a free-standing (112) film of 6 cation layers cut from anatase (I41/amd) TiO2, with 1 × (O added as a peroxide) on each face per 29 Å² cell
functional: r2SCAN+rVV10
remark: not checked against measurements
surface stress f$_{xx}$ (x along the 5.34 Å cell edge, tensile > 0): -0.63 N/m
surface stress perpendicular to the 5.34 Å cell edge (tensile positive): -0.59 N/m
absolute value of the shear surface stress τ$_{xy}$ with x parallel to the 5.34 Å lattice vector: 0.00 N/m